Q: What does HSE06 give for Te on O's site in monoclinic HfO2 in P21/c (charge +1, spin 1/2, on the O site with 3 Hf at a mean 2.08 Å, about C1 symmetry, nucleus: Hf with 6 O at 2.02 to 2.26 Å and 1 Te at 2.93 Å, 2.93 Å from the atom with the most spin) (remark: this charge is never the stable one)?
A: The spin-up minus spin-down electron count in the atom's Voronoi cell is 0.024 electrons, the p-projected spin magnetization within the atom's PAW sphere is 0.001 electrons and the atomic d spin population ρ$_d$ (PAW sphere) is 0.013 electrons.

Q: What does DD-PBE0 on HSE06 geometries give for the nitrogen-hydrogen pair (N$_{\mathrm{O}}$–H$_{\mathrm{i}}$) in hexagonal lanthanum sesquioxide in P$\bar{3}$m1 (charge -1, spin 1/2, on the O site with 6 La at a mean 2.73 Å, about C3v symmetry, nucleus: La with 7 O at 2.33 to 2.75 Å, 5.87 Å from the atom with the most spin, mean of 3 alike) (remark: this charge is never the stable one)?
A: The spin-up minus spin-down electron count in the atom's Voronoi cell is 0.004 electrons.

Task: estimate the r2SCAN on HSE06 geometries result for the silicon self-interstitial (Si$_{\mathrm{i}}$) in 3C-carborundum in F$\bar{4}$3m (3C polytype, charge +3, spin 1/2, about C3v symmetry, nucleus: Si with 4 C at 1.81 to 2.00 Å and 1 Si at 2.38 Å, 2.38 Å from the atom with the most spin, mean of 3 alike) (remark: the cell is far too small for this state).
Answer: spin-up minus spin-down electron count in the atom's Voronoi cell 0.014 electrons

Q: What does HSE06 give for a substitutional vanadium atom in diamond-cubic germanium (at the measured lattice, charge -1, spin 1, about Td symmetry, nucleus: Ge with 4 Ge at 2.44 to 2.45 Å, 4.02 Å from the atom with the most spin, mean of 12 alike)?
A: The spin-up minus spin-down electron count in the atom's Voronoi cell is -0.001 electrons, the s-orbital spin population in the atom's PAW sphere is 0.002 electrons and the atomic d spin population ρ$_d$ (PAW sphere) is -0.001 electrons.

Task: estimate the r2SCAN on HSE06 geometries result for interstitial Ir in β-Si3N4 in P63/m (charge +1, spin 1, about S6 symmetry, nucleus: Si with 4 N at 1.72 to 1.76 Å, 3.47 Å from the atom with the most spin, mean of 6 alike).
Answer: spin-up minus spin-down electron count in the atom's Voronoi cell 0.003 electrons

Task: estimate the HSE06 result for the tin-vacancy pair (SnGe–VSi) in zincblende SiGe (an ordered alloy, charge +1, spin 1/2, about Cs symmetry, nucleus: Si with 3 Ge at 2.39 to 2.44 Å and 1 Sn at 2.68 Å, 5.86 Å from the atom with the most spin) (remark: sensitive to the k-mesh).
Answer: spin-up minus spin-down electron count in the atom's Voronoi cell 0.070 electrons, s-orbital spin population in the atom's PAW sphere 0.006 electrons and p-projected spin magnetization within the atom's PAW sphere 0.028 electrons

Q: What does r2SCAN on HSE06 geometries give for W on Hf's site next to Y on Hf's site in HfZrO4 in Pc (polar orthorhombic phase, Hf and Zr in alternate (001) planes, charge -1, spin 1, about C1 symmetry, nucleus: Zr with 7 O at 2.04 to 2.31 Å, 3.43 Å from the atom with the most spin)?
A: The spin-up minus spin-down electron count in the atom's Voronoi cell is 0.009 electrons.

Q: What does r2SCAN on HSE06 geometries give for the nitrogen–vacancy centre (NC–VC) in cubic diamond (carbon) (charge 0, spin 1/2, about Cs symmetry, nucleus: C with 4 C at 1.54 to 1.57 Å, 4.4 Å from the atom with the most spin, mean of 2 alike) (remark: may be spin-contaminated)?
A: The spin-up minus spin-down electron count in the atom's Voronoi cell is -0.033 electrons.

Task: estimate the r2SCAN on HSE06 geometries result for the magnesium-tin pair (MgGa–SnGa) in β-gallium sesquioxide in C2/m (charge +1, spin 1/2, on the Ga site with 6 O at a mean 2.00 Å and the Ga site with 6 O at a mean 2.00 Å, about C1 symmetry, nucleus: Sn with 6 O at 1.99 to 2.11 Å, part of the defect, 4.82 Å from the atom with the most spin).
Answer: spin-up minus spin-down electron count in the atom's Voronoi cell 0.000 electrons

Q: What does r2SCAN on HSE06 geometries give for the nitrogen-nitrogen pair (NO–NO) in rutile tin(IV) oxide (charge -1, spin 1/2, about Cs symmetry, nucleus: Sn with 5 O at 2.05 to 2.08 Å and 1 N at 2.11 Å, 2.11 Å from the atom with the most spin, mean of 2 alike)?
A: The spin-up minus spin-down electron count in the atom's Voronoi cell is -0.006 electrons.

Task: estimate the r2SCAN on HSE06 geometries result for the aluminum-selenium pair (AlSi–SeSi) in elemental silicon-I (charge 0, spin 1/2, about C3v symmetry, nucleus: Se with 3 Si at 2.50 to 2.51 Å and 1 Al at 2.55 Å, part of the defect, 2.5 Å from the atom with the most spin) (remark: probably depends on the cell's size).
Answer: spin-up minus spin-down electron count in the atom's Voronoi cell 0.030 electrons

Q: What does r2SCAN on HSE06 geometries give for Al on Ge's site next to Si on Ge's site in rutile GeO2 in P42/mnm (charge 0, spin 1/2, about Cs symmetry, nucleus: Si with 6 O at 1.75 to 1.94 Å, part of the defect, 1.94 Å from the atom with the most spin)?
A: The spin-up minus spin-down electron count in the atom's Voronoi cell is -0.010 electrons.

Q: What does PBEsol on HSE06 geometries give for scandium substituting for silicon (ScSi) in sinoite (disilicon dinitride oxide) (charge 0, spin 1/2, about C1 symmetry, nucleus: Si with 1 O at 1.61 Å and 3 N at 1.71 to 1.75 Å, 1.75 Å from the atom with the most spin)?
A: The spin-up minus spin-down electron count in the atom's Voronoi cell is -0.003 electrons.

Task: estimate the HSE06 result for the zirconium-vacancy pair (ZrAl–VAl) in w-aluminium nitride (charge -1, spin 1/2, about C1 symmetry, nucleus: Al with 4 N at 1.86 to 1.89 Å, 1.89 Å from the atom with the most spin).
Answer: spin-up minus spin-down electron count in the atom's Voronoi cell 0.003 electrons, s-orbital spin population in the atom's PAW sphere -0.003 electrons, p-projected spin magnetization within the atom's PAW sphere -0.005 electrons and atomic d spin population ρ$_d$ (PAW sphere) 0.005 electrons

Q: What does HSE06 give for the fluorine-nitrogen pair (FO–NO) in zircon (ZrSiO$_4$) (charge -1, spin 1/2, about Cs symmetry, nucleus: F with 1 Si at 1.67 Å and 2 Zr at 2.26 to 2.57 Å, part of the defect, 2.26 Å from the atom with the most spin) (remark: this charge is never the stable one)?
A: The spin-up minus spin-down electron count in the atom's Voronoi cell is 0.040 electrons and the p-projected spin magnetization within the atom's PAW sphere is 0.004 electrons.

Q: What does HSE06 give for P on Ga's site in zinc-blende GaP in F-43m (charge +1, spin 1/2, about C3v symmetry, nucleus: P with 3 Ga at 2.34 to 2.35 Å and 1 P at 2.57 Å, with the most spin)?
A: The spin-up minus spin-down electron count in the atom's Voronoi cell is 0.396 electrons, the s-orbital spin population in the atom's PAW sphere is 0.035 electrons, the p-projected spin magnetization within the atom's PAW sphere is 0.208 electrons and the atomic d spin population ρ$_d$ (PAW sphere) is 0.002 electrons.